When CsAs2Se3 (Pnma) is calculated with r2SCAN+rVV10 with HSE06 band edges (remark: only lower bounds), the n-type doping limit below the CBM is 0.42 eV.